V3SiC (Pnma), (001) surface, 11.1 Å film / rev-vdW-DF2 / density of states within about 0.2 eV of the Fermi level 0.806 states/eV per atom